Q: What does DFT-r2SCAN give for a Zn atom (bonded to 4 O at 1.91 to 2.04 Å) in amorphous Ga-Zn oxide (Ga:Zn = 1:5) (defect-free, quenched sample 4) (remark: such values missed their lab check; a learned potential made the glass)?
A: The C_Q(⁶⁷Zn) is 22.3 MHz and the electric field gradient asymmetry parameter is 0.41.

Task: estimate the HSE06 on r²SCAN geometries result for a Zn atom (bonded to 4 O at 1.97 to 2.05 Å) in a-In-Zn-O (cation ratio In:Zn = 2:1) (no defects, quench #4) (remark: such values missed their lab check; a learned potential made the glass; the sign means little, as η is near 1).
Answer: C_Q(⁶⁷Zn) 14.2 MHz

Q: What does LAK on r²SCAN geometries give for a Zn atom (bonded to 4 O; 3.43 Å from the defect) at an O vacancy holding one H (charge +1; as H on metal; the missing O was bonded to 1 In and 3 Zn; nearest metals Zn at 2.0 Å, Zn at 2.2 Å, In at 2.6 Å, Zn at 2.7 Å and Zn at 3.2 Å) in amorphous In-Zn oxide (In:Zn = 1:5) (remark: such values missed their lab check; a learned potential made the glass)?
A: The C_Q(⁶⁷Zn) is -10.7 MHz.

Task: estimate the DFT-r2SCAN result for a Zn atom (bonded to 5 O at 1.86 to 2.35 Å) in a-Ga-Zn-O (cation ratio Ga:Zn = 1:1) (no defects, quench #8) (remark: such values missed their lab check; a learned potential made the glass).
Answer: C_Q(⁶⁷Zn) -31.9 MHz and electric field gradient asymmetry parameter 0.84